Computed values

According to DFT-HSE06, rhombohedral Al2NP (R3m, No. 160) (at 7.5 GPa) has a volume of 14.1 Å³ per atom.